Computed values

cubic TaMn4Al [F-43m, #216] was studied in r2SCAN, where its volume-normalized absorption cross section of a small nanosphere in water (400–700 nm) equals 11 μm²/μm³ and its volume-normalized absorption cross section of a small nanosphere in water (700–1350 nm) equals 3.2 μm²/μm³.
Within r2SCAN, hexagonal YbCo6Ge6 [P6/mmm, #191] is found to have a volume-normalized absorption cross section of a small nanosphere in water (400–700 nm) of 12 μm²/μm³ and a volume-normalized absorption cross section of a small nanosphere in water (700–1350 nm) of 4.6 μm²/μm³.
Within r2SCAN, trigonal BaMgAu2Ga2 [P-3m1, #164] is found to have a volume-normalized absorption cross section of a small nanosphere in water (400–700 nm) of 18 μm²/μm³ and a volume-normalized absorption cross section of a small nanosphere in water (700–1350 nm) of 4.6 μm²/μm³.
Within r2SCAN, Ta6FeGa2 [P-62m] is found to have a volume-normalized absorption cross section of a small nanosphere in water (400–700 nm) of 12 μm²/μm³ and a volume-normalized absorption cross section of a small nanosphere in water (700–1350 nm) of 4.2 μm²/μm³.
trigonal Rh3Zn2Sn [P-3m1, #164] was studied in r2SCAN, where its volume-normalized absorption cross section of a small nanosphere in water (400–700 nm) equals 17 μm²/μm³ and its volume-normalized absorption cross section of a small nanosphere in water (700–1350 nm) equals 6.2 μm²/μm³.
orthorhombic RaInP [Pnma, #62] was studied in r2SCAN+rVV10, where its volume-normalized absorption cross section of a small nanosphere in water (400–700 nm) equals 11 μm²/μm³ and its volume-normalized absorption cross section of a small nanosphere in water (700–1350 nm) equals 3.9 μm²/μm³.
Within r2SCAN, orthorhombic Mg5Au2Sn2 [Cmce, #64] is found to have a volume-normalized absorption cross section of a small nanosphere in water (400–700 nm) of 9.9 μm²/μm³ and a volume-normalized absorption cross section of a small nanosphere in water (700–1350 nm) of 2.6 μm²/μm³.
Within r2SCAN, tetragonal V3WMo4 [P4/mmm, #123] is found to have a volume-normalized absorption cross section of a small nanosphere in water (400–700 nm) of 10 μm²/μm³ and a volume-normalized absorption cross section of a small nanosphere in water (700–1350 nm) of 3.9 μm²/μm³.
hexagonal PdCu2Zn6 [P-62m, #189] was studied in r2SCAN, where its volume-normalized absorption cross section of a small nanosphere in water (400–700 nm) equals 16 μm²/μm³ and its volume-normalized absorption cross section of a small nanosphere in water (700–1350 nm) equals 2.6 μm²/μm³.
Within r2SCAN, tetragonal ZrIrPt2 [P4/mmm, #123] is found to have a volume-normalized absorption cross section of a small nanosphere in water (400–700 nm) of 7.2 μm²/μm³ and a volume-normalized absorption cross section of a small nanosphere in water (700–1350 nm) of 3.8 μm²/μm³.
Zr2Co3Sn [P63/mmc] was studied in r2SCAN, where its volume-normalized absorption cross section of a small nanosphere in water (400–700 nm) equals 13 μm²/μm³ and its volume-normalized absorption cross section of a small nanosphere in water (700–1350 nm) equals 4.7 μm²/μm³.
La3Ni2Si3 [Cmcm] was studied in r2SCAN, where its volume-normalized absorption cross section of a small nanosphere in water (400–700 nm) equals 15 μm²/μm³ and its volume-normalized absorption cross section of a small nanosphere in water (700–1350 nm) equals 6.3 μm²/μm³.